DFT results

With HSE06, we obtain for Na₂RaSb₂ (space group I4/mmm) a calculated minimum direct energy gap of 0.42 eV.
Calculations on Rb2In4O7 (space group P-31m) with HSE06 yield a calculated minimum direct energy gap of 3.06 eV.
With r²SCAN, we obtain for BaCe2O4 (space group Fd-3m) a calculated minimum direct energy gap of 0.31 eV.
Calculations on CaCo₄O₅ (space group R3̄m) with r2SCAN+U yield a calculated minimum direct energy gap of 3.11 eV.
Calculations on CsNa2Br3 (space group Immm) with HSE06 yield a calculated minimum direct energy gap of 5.25 eV.
With r2SCAN+U, we obtain for CoF₆HgRb₂ (space group Fm3̄m) a calculated minimum direct energy gap of 1.93 eV.
Calculations on HO₂V (space group Pc) with r2SCANh yield a calculated minimum direct energy gap of 1.74 eV and a crystallographic density Dx of 4.24 g cm⁻³. In the lab, HO2V (montroseite, Pnma) shows a density of 4 g/cm³.
With r2SCANh, we obtain for Cs₂Li₂S₄Ti (space group C222) a calculated minimum direct energy gap of 3.56 eV, a crystallographic density Dx of 3.05 g cm⁻³ and a signed distance to the hull of all other phases (positive above) of -24 meV atom⁻¹.
With HSE06, we obtain for BaO₆SnW (space group P6₃22) a calculated minimum direct energy gap of 3.99 eV.
With HSE06, we obtain for Br₃GeRb (space group Pna2₁) a calculated minimum direct energy gap of 2.83 eV.
With optB86b-vdW, we obtain for BiBr₂LiPo (space group R3m) a calculated minimum direct energy gap of 1.26 eV.
With r2SCAN+D4, we obtain for Cl₉H₃Sb₄ (space group Pm) a calculated minimum direct energy gap of 3.34 eV.